Calculated properties

Within GGA-PBEsol, the (100) surface of HfZrBi (I4mm) (11.2 Å film) is found to have a surface formation energy of 1.7 J/m².

Within vdW-DF3-opt2, the (11-20) surface of LiGeBiTe3 (P3m1) (8.5 Å film) is found to have a calculated minimum direct energy gap of 1.033 eV.

The (10-11) face of hexagonal LaC₈ (P6/mmm) (12.7 Å film) was studied in HSE06, where its N(E) within ~0.2 eV of E_F equals 0.142 states/eV per atom.

Pb substituting for Mg (PbMg) in tetragonal SrMg₂Rh₂ (I4/mmm) (1 in 10) was studied in GGA-PBEsol, where its ΔE_sub equals -0.5 eV.

A (110) film of LaSb (about 15 Å thick, with Lu for the outermost La) was studied in HSE03, where its work function φ equals 4.0 eV.

Within HISS, a neutral vanadium monovacancy (v(V)) in tetragonal VPd₂NiGe₂ (P-4m2) (24-atom cell) is found to have a N(E) within ~0.4 eV of E_F of 0.258 states/eV per atom, an electron spin polarization in an energy window around E_F of -28.37 %, a total spin moment per cell of 11.29 μB and a largest local magnetic moment (spin contribution) of 2.500 μB.

Within GGA-PBEsol, the (10-10) face of hexagonal Ti₃ZnN (P6₃/mmc) (4.9 Å film) is found to have a N(E) within ~0.2 eV of E_F of 1.341 states/eV per atom.

The (010) face of monoclinic K₂Li₂HfSe₄ (C2/m) (4.0 Å film) was studied in N12-SX, where its calculated bandgap energy equals 3.6 eV.